We ran r²SCAN on orthorhombic copper germanium selenide and found that its energy of formation is -0.29 eV/atom. Experimentally, it has a formation enthalpy of -173.9 kJ/mol, or -0.3004 eV/atom (298 K, EMF).

We ran r2SCAN+rVV10 on K3In4Bi4 (space group C2/m) and found that its energy of formation is -0.32 eV/atom.

When Ta2Ni3S8 (space group Pbam) is calculated with r2SCAN+rVV10, the energy of formation is -0.88 eV/atom.

We ran HSE on Mg3ZnO4 (space group Pmn21) and found that its energy of formation is -2.42 eV/atom.

We ran r²SCAN on NaSc3Se4 (space group P63/mmc) and found that its energy of formation is -1.82 eV/atom.

We ran vdW-DF-cx on In2SeS (space group P3m1) and found that its energy of formation is -0.37 eV/atom.

When B8 magnesium telluride is calculated with r2SCAN+rVV10, the energy of formation is -1.01 eV/atom. Experiment gives MgTe (phase not stated) a formation enthalpy of -50 kcal/mol (298 K).

When Sn2Te3 (space group Pnma) is calculated with HSE, the energy of formation is -0.17 eV/atom.